First-principles data

Within HSE06@PBE, InGa3Te4 (P3m1) (uniaxial strain ε = +2% along [1-100]) is found to have a calculated direct gap E_g,dir of 0.607 eV.

Within GW (G0W0@PBEsol), GeC (P63mc) (lattice fixed to that of SiC) is found to have a calculated direct gap E_g,dir of 4.912 eV.

rhombohedral KNbO3 (R3m) (+2% biaxial strain in the (0001) plane, other dimensions held) was studied in PBE, where its calculated direct gap E_g,dir equals 3.689 eV.

Within HSEsol, HfZrTi2O8 (P-4m2) is found to have a calculated direct gap E_g,dir of 3.868 eV.

Within HSE06@PBE, GaAl2InO6 (R3) is found to have a calculated direct gap E_g,dir of 5.122 eV.

Within PBE, rutile FeF2 (uniaxial strain ε = +2% along [100]) is found to have a calculated direct gap E_g,dir of 0.363 eV.

Ga6Al2P7As (P3m1) was studied in HSE06, where its calculated direct gap E_g,dir equals 2.184 eV.

Within HSE06, Na3BiSe3 (P213) (under an applied pressure of 2 GPa) is found to have a calculated direct gap E_g,dir of 2.510 eV.

Within GW (G0W0@PBE), Ca3PCl3 perovskite (+3.6% shear deformation between [110] and [001]) is found to have a calculated direct gap E_g,dir of 3.319 eV.

SnGe3 (P3m1) was studied in HSE06 (remark: doubtful: the k-points may have missed a band edge, or a crossing of bands), where its calculated direct gap E_g,dir equals 0.397 eV.

Ga5AlP6 (Cm) was studied in HSE06@PBE, where its calculated direct gap E_g,dir equals 2.240 eV.

CdZn2O3 (Cm) (uniaxial strain ε = -1.5% along [100]) was studied in GLLB-SC, where its calculated direct gap E_g,dir equals 1.533 eV.

Sr2HfGeO6 (Fm-3m) (at 5 GPa) was studied in PW91, where its calculated direct gap E_g,dir equals 4.952 eV.

In5GaP6 (P-4m2) was studied in PBE0, where its calculated direct gap E_g,dir equals 2.224 eV.

Within PBE, YInN2 (P21/m) is found to have a calculated direct gap E_g,dir of 0.732 eV.

Within PBE, tetragonal K2SnBr6 (uniaxial strain ε = +2% along [100]) is found to have a calculated direct gap E_g,dir of 1.546 eV.